Simulation summary

We ran r2SCAN+rVV10 on cubic Au(100)/rhombohedral NaYS2(10-14), fit 2 and found that its shortest distance across is 2.59 Å and its interface dipole is 1.36 eV. When SrThN2 (space group #166) (partner: Mg(0001), face: (0 0 1)) is calculated with r2SCAN+rVV10, the work of adhesion to Mg(0001) by r2SCAN+rVV10 is 0.62 J/m², the wetting ratio with Mg(0001) by r2SCAN+rVV10 is 0.43 and the energy of the interface with Mg(0001) by r2SCAN+rVV10 is 1.56 J/m².